Calculations on vacancy-compensated Si-doped zinc-blende Al$_{0.75}$Sc$_{0.25}$N (Si on 18.8% and vacancies on 6.25% of cation sites) (fully relaxed, single Al$_{24}$Sc$_{12}$Si$_9$N$_{48}$ SQS) with r2SCAN+rVV10 yield a volume per cation site of 21.76 Å³.
With LAK on r2SCAN geometries, we obtain for a Zn atom (bonded to 6 O; 3.18 Å from the defect) at interstitial H (charge -1; as H on metal; nearest metals Ga at 1.7 Å, Zn at 1.7 Å, Zn at 2.8 Å, Ga at 3.1 Å and Zn at 3.2 Å) in InGaZnO$_4$ with an amorphous structure (remark: such values missed their lab check; a learned potential made the glass; usually not the lowest form at this charge) a C_Q(⁶⁷Zn) of 16.3 MHz.
Calculations on tetragonal YSi$_2$ (geometry optimized at the r²SCAN level) with GGA-PBEsol yield a specific Sharvin conductance, (001) plane of 0.649 ×10¹⁵ S/m², a specific Sharvin conductance, (100) plane of 0.564 ×10¹⁵ S/m², a specific Sharvin conductance, (110) plane of 0.583 ×10¹⁵ S/m², a specific Sharvin conductance, (101) plane of 0.576 ×10¹⁵ S/m² and a specific Sharvin conductance, (111) plane of 0.591 ×10¹⁵ S/m².
With optB88-vdW//rev-vdW-DF2, we obtain for the surface reaction Al(CH$_3$)F$_2$_ads → AlF$_2$_ads + CH$_3$_ads at the Al/Co-terminated (110) surface of CoAl (remark: this method puts whole depositions too far uphill) a reaction energy E$_{rxn}$, non-interacting separate adsorbates of -0.11 eV.
With rev-vdW-DF2, we obtain for the reaction SiBr* + H* → HBr* + Si* on Si-terminated NbSi$_2$(10$\bar{1}$2) (remark: not checked against measurements) a reaction energy E$_{rxn}$, non-interacting separate adsorbates of 1.60 eV.
With r2SCAN+rVV10, we obtain for single Y atom on free-standing monolayer 1H-MoS$_2$ with a V_MoS6 vacancy complex (one Mo and its six S neighbours missing) (remark: this method missed its lab check; the empty opening is metastable) a −ΔE$_{ads}$ at the most stable site, relative to the free atom of 8.07 eV, a relative energy of the permeation transition state (reference: isolated atom) of -7.15 eV, an energy change on moving one Y atom from the bulk to its most stable site of -3.73 eV, an E$_f$ of the penetration transition state (μ_Y = bulk Y) of -2.82 eV, a most favorable site energy, adatom on the perfect sheet as reference of -5.43 eV and a transition-state energy for passing through the sheet, relative to an adatom on the pristine sheet of -4.51 eV.
Calculations on (Sc, W) co-doped monoclinic HfO$_2$ (P21/c) with 6.25% Sc and 3.12% W on the cation sites (fully relaxed, single Hf$_{29}$Sc$_2$WO$_{64}$ SQS) with GGA-PBEsol yield an average low-frequency dielectric constant at constant strain of 18.8, a smallest principal component of the clamped static dielectric tensor of 15.3, an intermediate principal static dielectric constant (strain-clamped) of 19.5 and a maximum principal value of the clamped static dielectric tensor (constant strain) of 21.7.
With ωB97M-V/C-PCM//B3LYP-D4, we obtain for aqueous Ge–H oxidation of germanium, modeled as a GeH(GeH$_3$)$_2$-H cluster, with H$_2$O$_2$ as the oxidant (single-step oxidation in 1 M etchant, 2 extra water molecules treated explicitly) (remark: this method missed its lab check) a complexation free energy at 25 °C (reactant complex minus separated reactants) of 45.3 kJ mol⁻¹ and a relative free energy of the product complex (PC) at 25 °C, with the sum of the isolated reactants set to zero of -326.3 kJ mol⁻¹.
With detailed balance with unit sticking on r2SCAN+rVV10//rev-vdW-DF2, we obtain for Al(CH3CH(CH2)CH3)2(iPr-amd) adsorbed on Al/Ni-terminated NiAl(110) (iPr-amd: N,N'-diisopropylacetamidinate) (remark: the same calculation in rev-vdW-DF2 missed its lab check on binding energies) a log10 of the thermal desorption rate constant k$_{des}$ in s⁻¹ at 200 °C of 7.0, a log10 of the thermal desorption rate constant k$_{des}$ in s⁻¹ at 300 °C of 9.0 and a log10 of the thermal desorption rate constant k$_{des}$ in s⁻¹ at 400 °C of 10.4.
Calculations on H interstitial in amorphous Ga-Zn-O (Ga:Zn = 1:1) (number of atoms: 162, sample index: 2) with HSE06 + transition-state theory with r2SCAN prefactors (remark: a learned potential made the glass; the activation energy is too high, to judge by measurements) yield a log10 of the defect diffusivity in cm²/s, charge +1, 100 °C of -16.6, a log10 of the defect diffusivity in cm²/s, charge +1, 200 °C of -13.3, a log10 of the defect diffusivity in cm²/s, charge +1, 300 °C of -11.2 and a log10 of the defect diffusivity in cm²/s, charge +1, 400 °C of -9.7.
With r²SCAN, we obtain for Ni-for-Al substitution at the Σ5 (310)[001] symmetric tilt grain boundary in RuAl of CsCl type (X_Al substitutional at the GB, distance to GB plane 0.9 Å, one X atom per 0.84 nm²) (remark: not checked against measurements) an energy change on moving the solute from a substitutional site in bulk RuAl to the segregation site of -0.27 eV.
With RPBE on r2SCAN+rVV10 geometries, we obtain for Mn adatom on porous free-standing graphene lacking one six-atom ring, the 6 dangling-bond edge atoms each capped by one F (remark: not checked against measurements; the top is a crossing of two electronic states; a trap on the path costs more to leave) an out-of-plane migration barrier through the layer from the landing site of 1.31 eV.